Calculated properties

Compound; System; Theory; Remark; Reaction energy with both reactants and products at infinite separation [eV]; Reaction energy excluding product desorption (separated reactants to adsorbed products) [eV]; Desorption energy of the gaseous product [eV]
α-cristobalite SiO2(101) with 4.9 single silanols per nm²; "reaction O-GaEt2* + OH → O-GaEt(OH)* + Et (ligand's substitution by a radical; following O-H* + GaEt3 → O-GaEt2* + C2H6; the grafted Ga is bonded to one O and one OH of the surface), 1.63 nm² cell"; ωB97M-V//r²SCAN+rVV10 with a CCSD(T) cluster correction; not checked against measurements; -1.60; -1.88; 0.27